Calculated properties

Task: estimate the r2SCAN result for Cs2S2O3·H2O [C2/m].
Answer: √⟨u_a²⟩ of S at 298 K 0.154 angstrom, r.m.s. amplitude of vibration of sulfur parallel to the b axis at 298 K 0.143 angstrom, root-mean-square displacement of sulfur along the c axis at 298 K 0.135 angstrom, √⟨u_a²⟩ of O at 298 K 0.174 angstrom, r.m.s. amplitude of vibration of oxygen parallel to the b axis at 298 K 0.167 angstrom and root-mean-square displacement of oxygen along the c axis at 298 K 0.190 angstrom

Q: What does r2SCAN give for orthorhombic Bi6Ca4O13 [Amm2]?
A: The √⟨u_a²⟩ of Ca at 298 K is 0.098 angstrom, the r.m.s. amplitude of vibration of calcium parallel to the b axis at 298 K is 0.089 angstrom, the root-mean-square displacement of calcium along the c axis at 298 K is 0.082 angstrom, the √⟨u_a²⟩ of Bi at 298 K is 0.085 angstrom, the r.m.s. amplitude of vibration of bismuth parallel to the b axis at 298 K is 0.089 angstrom and the root-mean-square displacement of bismuth along the c axis at 298 K is 0.087 angstrom.

Task: estimate the r2SCAN+U result for sarcopside-type Fe3O8P2.
Answer: √⟨u_a²⟩ of Fe at 298 K 0.082 angstrom, r.m.s. amplitude of vibration of iron parallel to the b axis at 298 K 0.080 angstrom, root-mean-square displacement of iron along the c axis at 298 K 0.082 angstrom, √⟨u_a²⟩ of P at 298 K 0.072 angstrom, r.m.s. amplitude of vibration of phosphorus parallel to the b axis at 298 K 0.066 angstrom and root-mean-square displacement of phosphorus along the c axis at 298 K 0.071 angstrom

Task: estimate the r2SCAN result for V3GeC [Cmcm].
Answer: √⟨u_a²⟩ of V at 298 K 0.057 angstrom, r.m.s. amplitude of vibration of vanadium parallel to the b axis at 298 K 0.071 angstrom, root-mean-square displacement of vanadium along the c axis at 298 K 0.061 angstrom, √⟨u_a²⟩ of Ge at 298 K 0.064 angstrom, r.m.s. amplitude of vibration of germanium parallel to the b axis at 298 K 0.063 angstrom and root-mean-square displacement of germanium along the c axis at 298 K 0.060 angstrom